DFT results

Calculations on Li2MgAl in No. 216 with r2SCAN meta-GGA yield a total magnetic moment per atom of 0.00 μ_B/atom.
With r2SCAN+rVV10, we obtain for SrS7O22 in No. 1 a total magnetic moment per atom of 0.00 μ_B/atom.
With DFT (PBEsol), we obtain for Ni3CdTlS2 in R-3m a total magnetic moment per atom of 0.00 μ_B/atom.
With r2SCAN meta-GGA, we obtain for InGa2Si3S3 in No. 12 a total magnetic moment per atom of 0.00 μ_B/atom.
Calculations on vacancy-ordered double perovskite cesium hexabromopalladate(IV) with r2SCAN meta-GGA yield a total magnetic moment per atom of 0.00 μ_B/atom.
Calculations on Cs2TiS3 in No. 107 with r2SCAN meta-GGA yield a total magnetic moment per atom of 0.00 μ_B/atom.
Calculations on Mn2BiSb in No. 59 with r2SCAN meta-GGA yield a total magnetic moment per atom of 1.92 μ_B/atom.
With optB86b-vdW, we obtain for NaTaNbSe4 in No. 156 a total magnetic moment per atom of 0.00 μ_B/atom.
With r2SCAN meta-GGA, we obtain for Ba3Pd2Bi2S in Cmcm a total magnetic moment per atom of 0.00 μ_B/atom.
Calculations on alpha-AgGaO2 in R-3m with HSE06 hybrid DFT yield a total magnetic moment per atom of 0.00 μ_B/atom.
With r2SCAN+rVV10, we obtain for TlSnAs in No. 160 a total magnetic moment per atom of 0.00 μ_B/atom.
With r2SCAN meta-GGA, we obtain for NiRhIr8 in P4/m a total magnetic moment per atom of 0.13 μ_B/atom.
Calculations on MoCo2P3 in No. 187 with r2SCAN meta-GGA yield a total magnetic moment per atom of 0.00 μ_B/atom.
With r2SCAN meta-GGA, we obtain for CaBr2O4 in No. 12 a total magnetic moment per atom of 0.00 μ_B/atom.
Calculations on KLiO in No. 129 with r2SCAN meta-GGA yield a total magnetic moment per atom of 0.00 μ_B/atom.
Calculations on TiCu4Sn in No. 216 with r2SCAN+rVV10 yield a total magnetic moment per atom of 0.31 μ_B/atom.